Q: What does r²SCAN+rVV10 give for MgCd4S5 (I-4)?
A: The mean electron mass is 0.20 electron masses.